Within HSE, Cd2Si2PAs3 [Cm, monoclinic] (P1 site ordering, fraction of unlike pairs = 50%) (remark: doubtful: it includes the strain energy of another functional's geometry) is found to have a formation energy from the elements of -0.1 eV atom⁻¹.
Within GGA-PBEsol, V4Pd [Fmmm] is found to have a formation energy from the elements of -0.1 eV atom⁻¹.